a-InGaZnO₄ (low density, 5.53 g/cc), O vacancy (charge +1; the missing O was bonded to 1 In and 2 Ga; nearest metals Ga at 1.7 Å, In at 2.2 Å, Ga at 2.5 Å, Zn at 3.0 Å and Ga at 3.5 Å) | DFT-r2SCAN (remark: not checked against measurements; a learned potential made the glass; it may ionize in a larger cell; this form is never the stable one in HSE06) | rms EPR linewidth ΔB_rms (whole pattern, In, Ga and H hyperfine structure): 98.3 mT | root-mean-square width of the entire electron spin resonance spectrum arising from indium, gallium and hydrogen hyperfine interactions (neglecting the nucleus that broadens it most): 66.8 mT | participation ratio (PR) of the spin density as a fraction of a roughly 170-atom cell: 0.043
SiH₂I* → SiH₂* + I* on Mo(321) | optB88-vdW//rev-vdW-DF2 (remark: the same calculation in rev-vdW-DF2 missed its lab check; the saddle is mainly another motion than the bond's breaking) | transition-state energy relative to the adsorbed reactant: 0.12 eV
B-tantalum(V) oxide (C2/c), Pb replacing Ta | DD-RSH-CAM | distance between Pb and its nearest neighbor O in the +1 charge state: 1.99 Å | off-center displacement of Pb (charge state +1): 0.31 Å | distance between Pb and its nearest neighbor O in the 0 charge state: 2.05 Å | off-center displacement of Pb (charge state 0): 0.14 Å | distance between Pb and its nearest neighbor O in the -1 charge state: 2.02 Å | off-center displacement of Pb (charge state -1): 0.03 Å
methylated amorphous SiO₂ with 2.8 Si-CH₃/nm² and 1.4 OH/nm² (model of SiOCH), reaction O-H* + MoCl5 → O-MoCl4* + HCl at a full inhibitor layer of acetic acid (bound by AcOH + OH* → C2H3O2* + H2O; 0.7 per nm²), in-plane cell area 1.45 nm², pressure of the gas 10 Pa | transition-state theory on rev-vdW-DF2//r2SCAN+rVV10 (remark: not checked against measurements; one patch of a glass that a learned potential made; the slab may have a lower form; with estimated vibrations) | log10 of the site-normalised net rate (s⁻¹) at 250 °C, parallel reactions not considered: -16.3 | log10 of the site-normalised net rate (s⁻¹) at 400 °C, parallel reactions not considered: -12.9 | log10 of the site-normalised net rate (s⁻¹) at 550 °C, parallel reactions not considered: -10.7
the gas-phase reaction PdCl2(tmeda) → PdCl2 + tmeda, tmeda: tetramethylethylenediamine | r2SCAN-D4//PBE0-D3(BJ) (remark: not checked against measurements; spin-orbit coupling is treated only roughly; the program warned about an electronic state) | bond dissociation enthalpy at 298 K: 306.3 kJ/mol
c-boron monophosphide, interstitial Ni, N_defect = 1E+20 cm-3, zero defect charge | r2SCAN + T-matrix and Boltzmann transport (remark: this method missed its lab check) | relative lowering of the 300 K lattice thermal conductivity: 54 % | excess thermal resistivity at 300 K: 2.4 m K/kW
the reaction Ru(dmbd)(CO)3* → Ru(CH3C(CH)C(CH2)CH3)(CO)3* + H* on Ru/Si-terminated CsCl-type RuSi(110), dmbd: 2,3-dimethylbutadiene | harmonic transition-state theory on RPBE//rev-vdW-DF2 (remark: the barrier may be too low, as DFT didn't follow the whole path; the reactant is unbound in this method, so this means little) | log10 of the forward rate coefficient in s⁻¹ at 200 °C: 0.1 | log10 of the forward rate coefficient in s⁻¹ at 300 °C: 2.3 | log10 of the forward rate coefficient in s⁻¹ at 400 °C: 3.9
polar orthorhombic ZrO₂ with Ti substituting for 6.25% of the cations, biaxially strained (-2%) (111) film, one Zr₃₀Ti₂O₆₄ special quasi-random supercell, monodomain state, direction 1 the long axis and direction 3 the polar axis, with P measured from fluorite | r2SCAN+rVV10 (remark: not checked against measurements) | elastic constant C44: 88 GPa | elastic constant C55: 97 GPa | elastic constant C66: 135 GPa
rock salt scandium monosulphide, relaxed using the r2SCAN functional | LAK + Boltzmann transport with a constant relaxation time (remark: the same calculation in r2SCAN missed its lab check on Hall coefficients for a constant mean free path) | initial slope dρ_H/dB of the ordinary Hall resistivity at 295 K (negative if electron-like): -1.78 ×10⁻¹⁰ m³/C
OH adsorbate on a bare m-HfO₂(1̄11) slab, adsorbed as the whole molecule, 0.76 per square nanometre | ωB97M-V//r2SCAN+rVV10 (remark: not checked against measurements) | ΔE_ads (negative means binding): -1.93 eV
biaxially strained (+3.0%) clean Si(001)-(2×1), reaction Te (adatom) + Si (top layer) → Te (top layer) + Si (adatom) (an adatom's exchange into the top layer), lateral cell area of 2.51 nm² | r2SCAN+rVV10 (remark: a bare dimer is flat rather than buckled in some state; on this stretched face a flat dimer may be lower) | difference in zero-point energy between products and reactants (products minus reactants): -0.02 eV
AlN(0001), with NH2 on three in four of the top Al atoms and NH3 on the rest, reaction Ru(cymene)(chd) → Ru(cymene)* + chd (Ru(cymene)(chd) = (1,3-cyclohexadiene)(p-cymene)ruthenium), 1.00 nm² cell | rev-vdW-DF2//r2SCAN+rVV10 (remark: r2SCAN+rVV10 missed its lab check on barriers; a lower path may exist; from a constrained structure, not a true saddle; the polar slab has an unscreened field) | transition-state energy relative to the separated reactants: 2.02 eV
slab model of the monoclinic Hf₀.₅Zr₀.₅O₂ (001) surface (P21/c, free-standing, 6 cation layers), alternating Hf/Zr planes, under -1.5% in-plane biaxial strain, no adsorbates | r2SCAN+rVV10 (remark: the same calculation in HSE06 missed its lab check; the k-mesh can miss a band edge) | ionisation energy I from bulk Ev at the face with higher E_vac: 7.89 eV | IE from the bulk valence band edge (lower-E_vac face): 7.77 eV
H₃PO₄-facilitated water attack on cluster-modeled SiO₂ (Si(OSiH₃)F₂-OSiH₃) with Si-O bond rupture in an aqueous medium, explicit solvation by 3 further H2O, 1 mol dm⁻³ etchant, by an associative mechanism | ωB97M-V/C-PCM//B3LYP-D4 (remark: this method missed its lab check) | G(reactant complex) − G(separated reactants) at 25 °C: 25.2 kJ/mol | activation free energy from the separated reactants to the first transition state (Si–O bond formation) at 25 °C: 53.9 kJ/mol | relative Gibbs energy of intermediate 1 (adduct, 25 °C, separated reactants = 0): 50.5 kJ/mol | ΔG of the second intermediate vs. separated reactants (adduct, 25 °C): 52.2 kJ/mol | Gibbs free energy of the third intermediate (adduct) relative to the separated reactants at 25 °C: 64.2 kJ/mol | G_rel of the product complex (25 °C, reference: infinitely separated reactants): 42.1 kJ/mol
InPtSr (Pnma), at the r2SCAN equilibrium geometry, lattice constants ordered b < a < c | r2SCAN+SOC | areal ballistic conductance for transport normal to the (001) plane: 0.260 ×10¹⁵ S/m² | areal ballistic conductance for transport normal to the (100) plane: 0.296 ×10¹⁵ S/m² | areal ballistic conductance for transport normal to the (010) plane: 0.490 ×10¹⁵ S/m² | areal ballistic conductance for transport normal to the (110) plane: 0.458 ×10¹⁵ S/m² | areal ballistic conductance for transport normal to the (101) plane: 0.287 ×10¹⁵ S/m² | areal ballistic conductance for transport normal to the (011) plane: 0.449 ×10¹⁵ S/m²
perovskite polymorph of LaScO₃, (111) epitaxial film at a biaxial misfit strain of +2%, P21/c phase, pseudocubic axes chosen so that a ≤ b ≤ c | DFT (LDA) (remark: the same calculation in r2SCAN+rVV10 missed its lab check; r2SCAN+rVV10 missed a lab check of how strain shifts anatase's soft mode) | frequency of the soft mode polarized along a: 158 cm^-1 | frequency of the soft mode polarized along b: 158 cm^-1 | ω_soft (E ∥ c): 133 cm^-1 | soft-mode fraction of the ionic dielectric constant along a: 0.25 | proportion of the ionic dielectric response along b arising from the soft phonon: 0.25 | relative weight of the soft mode in the phonon part of the permittivity (E ∥ c): 0.55